First-principles data

monoclinic Ru2GeSi [No. 4], temperature: 600, carriers: holes, doping: 19 by r2SCAN meta-GGA -> thermoelectric power factor (PF) anisotropy ratio, best/worst axis, with hole doping optimized for the best axis (AMSET, T = 600 K) 1.3, p-type zT_max at 600 K for an assumed κ_lat 0.63, hole deformation potential 1.5 eV, ion-clamped dielectric constant passed to AMSET 37.7, static dielectric constant ε_s (AMSET input) 53.9